Relaxed structures from a DFT study of C on Ga's site at the As core of the Lomer edge dislocation in GaAs (F-43m)

They can include metastable forms and reference structures, such as a clean host or a free molecule. Learned potentials proposed many of the starting structures, and made any amorphous part.

The defect in the dipole's cell (As280CGa279, charge -1), relaxed in r2SCAN:
560
Lattice="19.9079 -20.1493 -2.0116 19.9108 20.1493 1.9971 0 0 16.0337" pbc="T T T"
Ga 19.946 -17.999 -0.01
As 22.043 -16.561 -0.01
As 18.075 -16.501 -0.008
Ga 24.432 -12.281 -0.011
Ga 16.534 -12.153 -0.01
Ga 20.442 -12.243 -0.008
Ga 12.6 -12.03 -0.031
As 26.511 -10.883 -0.013
As 18.522 -10.76 -0.009
As 22.456 -10.805 -0.009
As 10.615 -10.679 -0.006
As 14.608 -10.713 -0.02
Ga 8.633 -6.675 -0.001
Ga 12.598 -6.676 -0.005
Ga 16.495 -6.572 -0.007
Ga 20.37 -6.477 -0.008
Ga 24.39 -6.456 -0.01
Ga 28.48 -6.377 -0.013
Ga 32.575 -6.377 -0.012
As 10.615 -5.362 -0.003
As 6.728 -5.223 -0.002
As 14.504 -5.226 -0.005
As 18.353 -5.043 -0.007
As 22.32 -5.026 -0.009
As 26.37 -4.963 -0.014
As 34.691 -4.977 -0.014
As 30.523 -4.854 -0.015
Ga 9.4 -1.236 -0.003
Ga 11.835 -1.237 -0.003
Ga 5.553 -0.819 -0.002
Ga 15.681 -0.821 -0.007
Ga 1.539 -0.737 -0.002
Ga 19.693 -0.741 -0.009
Ga 23.72 -0.7 -0.009
Ga 37.318 -0.693 -0.019
Ga 33.222 -0.616 -0.023
As 28.25 -1.943 1.939
Ga 28.762 2.675 1.939
As 19.553 -19.401 1.995
Ga 18.296 -15.091 1.997
Ga 22.257 -15.138 1.994
As 20.332 -13.664 1.997
As 24.346 -13.734 1.994
As 16.466 -13.529 1.996
Ga 14.612 -9.358 1.987
Ga 18.526 -9.366 1.996
Ga 22.461 -9.358 1.995
Ga 26.504 -9.392 1.991
Ga 30.526 -9.399 1.992
Ga 10.617 -9.338 2
As 8.608 -8.022 2
As 12.623 -8.021 1.998
As 16.565 -7.95 1.993
As 20.468 -7.902 1.996
As 24.47 -7.919 1.993
As 28.51 -7.875 1.991
Ga 10.617 -4.03 2.001
Ga 6.845 -3.862 2.002
Ga 14.389 -3.864 2
Ga 18.162 -3.63 1.998
Ga 22.139 -3.592 1.995
Ga 26.257 -3.478 1.97
Ga 34.821 -3.516 1.988
Ga 30.535 -3.346 1.981
As 8.793 -2.512 2.001
As 12.441 -2.514 2.001
As 5.12 -2.213 2.003
As 16.114 -2.215 1.998
As 20.05 -2.149 1.996
As 24.067 -2.112 1.994
As 36.989 -2.116 1.987
As 32.821 -2.018 1.986
Ga 8.183 1.913 2.001
Ga 13.05 1.912 1.999
Ga 4.053 2.103 2.003
Ga 17.18 2.1 1.998
Ga 21.19 2.146 2.001
Ga 25.119 2.217 2.005
Ga 35.929 2.206 1.987
Ga 32.232 2.663 1.959
As 10.618 3.109 2
As 6.242 3.471 2.001
As 14.993 3.468 1.999
As 19.098 3.585 1.999
As 23.06 3.644 2
As 26.756 3.947 2.002
As 34.264 3.913 1.987
As 30.505 4.266 2.003
Ga 8.602 7.721 2
Ga 12.636 7.72 1.999
Ga 16.714 7.864 1.997
Ga 20.708 7.9 1.995
Ga 24.61 7.989 1.984
Ga 28.512 8.17 2.002
As 10.619 9.244 1.999
As 14.634 9.264 1.999
As 18.693 9.336 1.996
As 22.622 9.386 1.99
As 26.504 9.468 1.994
Ga 24.644 13.588 1.996
Ga 16.761 13.682 1.999
Ga 20.772 13.674 1.997
As 18.823 15.122 1.998
As 22.786 15.113 1.996
Ga 19.947 -18.001 4
As 22.043 -16.562 3.998
As 18.075 -16.503 4.001
Ga 24.434 -12.28 3.998
Ga 16.539 -12.152 4.001
Ga 20.446 -12.241 4.001
Ga 12.625 -11.992 4.006
As 26.511 -10.881 3.997
As 18.526 -10.759 4.001
As 22.459 -10.802 4
As 10.614 -10.679 4.006
As 14.631 -10.689 4.004
Ga 8.634 -6.68 4.006
Ga 12.6 -6.679 4.004
Ga 16.489 -6.582 4.002
Ga 20.371 -6.476 4
Ga 24.395 -6.448 3.991
Ga 28.477 -6.373 3.993
Ga 32.575 -6.373 3.992
As 10.616 -5.366 4.005
As 6.729 -5.226 4.006
As 14.504 -5.228 4.003
As 18.349 -5.049 4.001
As 22.321 -5.024 3.999
As 34.691 -4.973 3.993
As 26.375 -4.947 3.983
As 30.52 -4.848 3.987
Ga 9.399 -1.236 4.005
Ga 11.834 -1.238 4.005
Ga 5.551 -0.82 4.006
Ga 15.679 -0.822 4.002
Ga 1.538 -0.739 4.007
Ga 19.693 -0.743 4.001
Ga 23.735 -0.693 4
Ga 37.319 -0.696 3.992
Ga 27.827 -0.614 3.988
Ga 33.231 -0.622 3.99
As 7.75 0.531 4.005
As 13.482 0.53 4.003
As 3.677 0.698 4.007
As 17.555 0.695 4.002
As 21.586 0.745 4.003
As 25.624 0.827 4.001
As 35.433 0.825 3.993
As 31.759 1.337 3.979
As 29.279 1.352 3.968
Ga 10.617 4.635 4.004
Ga 6.404 4.914 4.006
Ga 14.83 4.912 4.003
Ga 18.883 5.009 4.003
Ga 22.843 5.058 4.003
Ga 26.67 5.309 4.01
Ga 34.362 5.287 3.992
Ga 30.517 5.565 4.006
As 8.583 6.216 4.005
As 12.652 6.215 4.004
As 16.794 6.412 4.003
As 20.809 6.481 4.002
As 24.659 6.635 4.004
As 28.512 6.834 4.003
As 32.527 6.823 3.996
Ga 14.641 10.755 4.003
Ga 18.687 10.783 4.001
Ga 22.615 10.785 3.996
Ga 26.514 10.814 3.999
As 16.678 12.22 4.002
As 20.673 12.247 3.999
As 24.565 12.216 3.999
As 12.632 12.273 4.003
Ga 22.979 16.527 4.001
Ga 19.008 16.555 4.002
As 21.091 18.005 4
As 19.554 -19.401 6.005
Ga 18.297 -15.09 6.005
Ga 22.259 -15.138 6.003
As 20.333 -13.664 6.004
As 24.347 -13.734 6.001
As 16.468 -13.528 6.006
Ga 14.613 -9.358 6.02
Ga 18.528 -9.365 6.006
Ga 22.465 -9.352 6.003
Ga 26.504 -9.388 6
Ga 30.525 -9.396 6.001
Ga 10.618 -9.338 6.011
As 8.608 -8.022 6.013
As 12.624 -8.02 6.01
As 16.565 -7.95 6.013
As 20.469 -7.9 6.005
As 24.476 -7.908 6.002
As 28.51 -7.871 5.999
Ga 10.616 -4.03 6.008
Ga 6.845 -3.862 6.009
Ga 14.388 -3.865 6.008
Ga 18.16 -3.631 6.004
Ga 22.136 -3.591 6.004
Ga 26.236 -3.51 6.002
Ga 34.822 -3.515 5.998
Ga 30.53 -3.361 5.998
As 8.793 -2.512 6.008
As 12.441 -2.514 6.009
As 5.12 -2.213 6.011
As 16.112 -2.215 6.006
As 20.047 -2.151 6.004
As 24.064 -2.114 6.005
As 36.99 -2.117 5.997
As 28.23 -2.01 5.997
As 32.823 -2.017 5.997
Ga 8.182 1.912 6.01
Ga 13.049 1.911 6.007
Ga 4.053 2.102 6.011
Ga 17.178 2.099 6.006
Ga 21.19 2.147 6.006
Ga 25.121 2.21 6.006
Ga 35.929 2.205 5.999
Ga 28.779 2.659 6.007
Ga 32.247 2.662 5.998
As 10.616 3.108 6.008
As 6.241 3.471 6.01
As 14.992 3.468 6.007
As 19.096 3.585 6.007
As 23.062 3.643 6.005
As 26.766 3.932 6.008
As 34.271 3.918 5.999
As 30.513 4.259 6.001
Ga 8.601 7.723 6.009
Ga 12.633 7.721 6.008
Ga 16.708 7.866 6.008
Ga 20.698 7.904 6.006
Ga 24.59 8.011 6.008
Ga 28.508 8.169 6.005
As 10.617 9.246 6.009
As 14.63 9.265 6.009
As 18.686 9.339 6.007
As 22.606 9.4 6.007
As 26.5 9.47 6.005
Ga 24.644 13.585 6.004
Ga 16.761 13.682 6.007
Ga 20.775 13.669 6.007
As 18.825 15.12 6.006
As 22.786 15.112 6.005
Ga 19.95 -17.998 8.008
As 22.046 -16.561 8.007
As 18.079 -16.5 8.009
Ga 24.433 -12.28 8.006
Ga 16.535 -12.153 8.012
Ga 20.443 -12.242 8.008
Ga 12.599 -12.033 8.042
As 26.511 -10.881 8.004
As 18.523 -10.76 8.01
As 22.457 -10.803 8.006
As 10.615 -10.68 8.017
As 14.607 -10.715 8.026
Ga 8.633 -6.674 8.014
Ga 12.598 -6.675 8.013
Ga 16.496 -6.571 8.012
Ga 20.372 -6.475 8.009
Ga 24.396 -6.448 8.013
Ga 28.476 -6.373 8.005
Ga 32.574 -6.373 8.007
As 10.616 -5.362 8.013
As 6.728 -5.222 8.014
As 14.505 -5.225 8.013
As 18.354 -5.042 8.011
As 22.322 -5.023 8.009
As 34.692 -4.975 8.002
As 26.375 -4.948 8.02
As 30.519 -4.849 8.008
Ga 9.4 -1.236 8.012
Ga 11.835 -1.238 8.013
Ga 5.552 -0.82 8.015
Ga 15.679 -0.822 8.011
Ga 1.539 -0.739 8.017
Ga 19.693 -0.744 8.009
Ga 23.736 -0.693 8.01
Ga 37.32 -0.697 8.003
Ga 27.83 -0.614 8.008
Ga 33.233 -0.623 8.006
As 7.751 0.531 8.014
As 13.482 0.53 8.011
As 3.678 0.698 8.016
As 17.555 0.695 8.009
As 21.586 0.744 8.008
As 25.624 0.826 8.008
As 35.434 0.825 8.006
As 31.76 1.336 8.014
As 29.28 1.351 8.042
Ga 10.618 4.635 8.013
Ga 6.404 4.914 8.014
Ga 14.83 4.911 8.011
Ga 18.883 5.009 8.011
Ga 22.844 5.058 8.008
Ga 26.673 5.306 8.008
Ga 34.364 5.287 8.006
Ga 30.517 5.559 8.002
As 8.583 6.216 8.013
As 12.652 6.215 8.012
As 16.795 6.412 8.012
As 20.81 6.481 8.01
As 24.661 6.633 8.011
As 28.514 6.832 8.005
As 32.526 6.819 8.009
Ga 14.64 10.758 8.013
Ga 18.687 10.783 8.012
Ga 22.616 10.783 8.018
Ga 26.514 10.814 8.01
As 16.678 12.22 8.011
As 20.674 12.245 8.015
As 24.564 12.217 8.01
As 12.63 12.279 8.012
Ga 22.979 16.527 8.009
Ga 19.009 16.555 8.01
As 21.092 18.004 8.009
As 19.562 -19.398 10.012
Ga 18.294 -15.088 10.014
Ga 22.256 -15.138 10.012
As 20.331 -13.663 10.012
As 24.346 -13.734 10.01
As 16.46 -13.53 10.016
Ga 18.527 -9.364 10.014
Ga 22.461 -9.359 10.011
Ga 26.505 -9.392 10.009
Ga 30.526 -9.399 10.009
Ga 10.614 -9.332 10.018
Ga 14.617 -9.348 10.016
As 8.607 -8.016 10.018
As 12.623 -8.018 10.017
As 16.569 -7.944 10.015
As 20.469 -7.901 10.013
As 24.47 -7.92 10.011
As 28.511 -7.875 10.008
Ga 10.617 -4.028 10.017
Ga 6.845 -3.86 10.018
Ga 14.389 -3.863 10.017
Ga 18.164 -3.626 10.015
Ga 22.14 -3.591 10.013
Ga 26.257 -3.478 10.033
Ga 34.824 -3.518 10.006
Ga 30.536 -3.348 10.014
As 8.793 -2.51 10.017
As 12.442 -2.513 10.018
As 5.12 -2.212 10.02
As 16.114 -2.214 10.015
As 20.052 -2.147 10.016
As 24.068 -2.11 10.016
As 36.99 -2.115 10.009
As 32.825 -2.025 10.007
Ga 8.185 1.913 10.018
Ga 13.051 1.912 10.016
Ga 4.056 2.103 10.02
Ga 17.18 2.1 10.013
Ga 21.191 2.146 10.011
Ga 25.121 2.216 10.006
Ga 35.935 2.206 10.012
Ga 32.237 2.658 10.038
As 10.619 3.109 10.017
As 6.243 3.471 10.018
As 14.994 3.468 10.016
As 19.098 3.584 10.015
As 23.061 3.643 10.011
As 26.762 3.941 10.013
As 34.267 3.912 10.009
As 30.501 4.253 10
Ga 8.602 7.722 10.016
Ga 12.636 7.72 10.017
Ga 16.714 7.864 10.017
Ga 20.709 7.899 10.017
Ga 24.615 7.983 10.033
Ga 28.512 8.169 10.005
As 10.619 9.245 10.016
As 14.634 9.264 10.016
As 18.694 9.335 10.017
As 22.626 9.382 10.024
As 26.505 9.467 10.015
Ga 24.644 13.588 10.013
Ga 16.761 13.682 10.015
Ga 20.772 13.675 10.015
As 18.822 15.123 10.015
As 22.785 15.114 10.014
As 28.25 -1.946 10.053
Ga 28.762 2.655 10.086
Ga 19.934 -17.996 12.016
As 22.037 -16.561 12.015
As 18.061 -16.494 12.018
Ga 24.433 -12.281 12.014
Ga 16.537 -12.151 12.018
Ga 20.443 -12.243 12.017
Ga 12.615 -12.004 12.019
As 26.512 -10.883 12.013
As 18.524 -10.759 12.018
As 22.457 -10.805 12.016
As 10.616 -10.673 12.022
As 14.621 -10.698 12.019
Ga 8.633 -6.673 12.023
Ga 12.598 -6.675 12.02
Ga 16.494 -6.572 12.019
Ga 20.37 -6.476 12.016
Ga 24.39 -6.457 12.014
Ga 28.48 -6.376 12.012
Ga 32.577 -6.378 12.011
As 10.616 -5.361 12.022
As 6.728 -5.222 12.023
As 14.504 -5.225 12.02
As 18.353 -5.043 12.018
As 22.321 -5.026 12.016
As 26.369 -4.964 12.018
As 34.692 -4.976 12.011
As 30.526 -4.856 12.011
Ga 9.401 -1.235 12.022
Ga 11.836 -1.237 12.022
Ga 5.555 -0.819 12.024
Ga 15.681 -0.821 12.02
Ga 1.545 -0.736 12.026
Ga 19.694 -0.739 12.021
Ga 23.721 -0.699 12.021
Ga 37.33 -0.69 12.013
Ga 33.243 -0.617 12.009
As 7.753 0.532 12.023
As 13.486 0.53 12.02
As 3.682 0.7 12.025
As 17.559 0.696 12.017
As 21.591 0.746 12.016
As 25.602 0.825 12.009
As 35.45 0.83 12.015
As 31.711 1.293 12.006
Ga 10.621 4.636 12.022
Ga 6.405 4.915 12.023
Ga 14.839 4.91 12.021
Ga 18.898 5.005 12.023
Ga 22.868 5.05 12.021
Ga 34.361 5.281 12.012
Ga 30.456 5.488 12.035
As 8.585 6.216 12.021
As 12.657 6.214 12.021
As 16.805 6.409 12.021
As 20.828 6.473 12.021
As 24.705 6.595 12.044
As 28.516 6.844 12.016
Ga 14.642 10.755 12.02
Ga 18.688 10.783 12.019
Ga 22.614 10.788 12.019
Ga 26.516 10.817 12.017
As 16.678 12.22 12.019
As 20.673 12.249 12.019
As 24.565 12.218 12.017
As 12.633 12.272 12.02
Ga 22.98 16.528 12.018
Ga 19.008 16.556 12.019
As 21.092 18.005 12.019
Ga 27.816 -0.506 12.06
Ga 26.734 5.259 12.051
As 32.48 6.76 12.05
As 29.21 1.553 12.273
As 19.554 -19.399 14.02
Ga 18.294 -15.088 14.022
Ga 22.255 -15.138 14.019
As 20.329 -13.663 14.022
As 24.345 -13.735 14.018
As 16.46 -13.53 14.02
Ga 18.527 -9.365 14.022
Ga 22.461 -9.359 14.02
Ga 26.505 -9.392 14.017
Ga 30.527 -9.399 14.017
Ga 10.615 -9.332 14.026
Ga 14.617 -9.348 14.022
As 8.606 -8.016 14.027
As 12.623 -8.018 14.025
As 16.569 -7.944 14.023
As 20.469 -7.901 14.021
As 24.471 -7.919 14.019
As 28.512 -7.876 14.016
Ga 10.616 -4.029 14.026
Ga 6.845 -3.86 14.027
Ga 14.388 -3.864 14.025
Ga 18.161 -3.628 14.022
Ga 22.133 -3.595 14.021
Ga 26.235 -3.501 14.018
Ga 34.821 -3.517 14.016
Ga 30.53 -3.353 14.014
As 8.793 -2.51 14.026
As 12.441 -2.513 14.026
As 5.12 -2.212 14.028
As 16.112 -2.215 14.023
As 20.048 -2.149 14.022
As 24.06 -2.118 14.022
As 36.99 -2.116 14.013
As 28.22 -1.989 14.008
As 32.824 -2.021 14.011
Ga 8.184 1.914 14.027
Ga 13.063 1.913 14.024
Ga 4.05 2.104 14.029
Ga 17.212 2.102 14.023
Ga 21.267 2.151 14.023
Ga 25.252 2.21 14.022
Ga 35.913 2.213 14.016
Ga 32.218 2.612 13.999
C 28.825 2.753 14.043
As 10.624 3.109 14.025
As 6.241 3.471 14.027
As 15.013 3.467 14.024
As 19.145 3.581 14.024
As 23.169 3.644 14.023
As 27.056 3.811 14.036
As 34.221 3.914 14.014
As 30.326 4.076 14.021
Ga 8.603 7.722 14.025
Ga 12.637 7.72 14.024
Ga 16.714 7.865 14.024
Ga 20.707 7.899 14.022
Ga 24.6 8.002 14.022
Ga 28.511 8.176 14.021
As 10.62 9.244 14.025
As 14.634 9.264 14.024
As 18.693 9.336 14.023
As 22.616 9.394 14.022
As 26.502 9.472 14.021
Ga 24.644 13.588 14.021
Ga 16.761 13.682 14.023
Ga 20.773 13.674 14.023
As 18.823 15.122 14.023
As 22.786 15.113 14.022
As 29.198 1.562 15.786
Ga 27.809 -0.516 15.957
As 7.751 0.531 16.031
As 13.485 0.53 16.029
As 3.679 0.699 16.033
As 17.558 0.695 16.028
As 21.59 0.745 16.031
As 25.603 0.824 16.035
As 35.434 0.83 16.016
As 31.7 1.316 16.007
Ga 10.621 4.635 16.028
Ga 6.404 4.914 16.031
Ga 14.838 4.911 16.027
Ga 18.897 5.006 16.025
Ga 22.866 5.052 16.024
Ga 26.722 5.271 16.003
Ga 34.359 5.282 16.017
Ga 30.461 5.495 15.997
As 8.584 6.216 16.029
As 12.657 6.214 16.028
As 16.805 6.41 16.027
As 20.827 6.475 16.024
As 24.696 6.605 16.007
As 28.516 6.844 16.025
As 32.483 6.767 15.987
Ga 14.642 10.755 16.028
Ga 18.688 10.783 16.027
Ga 22.614 10.788 16.026
Ga 26.515 10.817 16.025
As 16.679 12.22 16.027
As 20.673 12.249 16.027
As 24.565 12.218 16.025
As 12.633 12.273 16.028
Ga 22.979 16.527 16.026
Ga 19.008 16.556 16.027
As 21.092 18.005 16.026
